When cubic PtLiSi (F-43m) (+3% biaxial strain in the (001) plane, other dimensions held) is calculated with MACE-MPA-0 (machine-learned potential), the lowest optical phonon frequency at Γ (imaginary shown as negative) is 205.6 cm^-1.
When hexagonal Li2HfMoO4 (P-6m2) is calculated with r²SCAN, the calculated bandgap energy is 0.00 eV.